* Sr2O(CN2) (R-3m), Si on N's site, in the growth that favours it most: r²SCAN with HSE06 band edges defect formation energy of the +2 charge state for E_F at the valence band edge 1.31 eV
* tetragonal V5S4 (vanadium sulfide) (I4/m, tetragonal): r²SCAN with spin–orbit coupling magnetocrystalline anisotropy coefficient -0.093 MJ/m³, anisotropy energy E_ani -0.015 meV per magnetic atom